Simulation summary

At the r²SCAN level, Sc$_8$CSe$_3$S$_4$ (space group R-3m) shows a R(450 nm) of 24 %, a R(550 nm) of 21 %, a R(633 nm) of 38 % and a R(650 nm) of 40 %.

According to r²SCAN, Sr₂AuZnSn₂ (space group P6̄m2, No. 187) has an ε$_1$ at 633 nm of 2.2 and an imaginary part of the dielectric constant at a wavelength of 633 nm of 13.

At the r²SCAN+rVV10 level, La2AuN (space group Pnma) shows an electronic density of states at the Fermi level N(E$_F$) of 0.47 per eV per atom.

According to r²SCAN, Ag$_4$Al$_3$ (space group P-1) has a resistivity–mean free path product along the worst axis of 15.5 ×10⁻¹⁶ Ω m².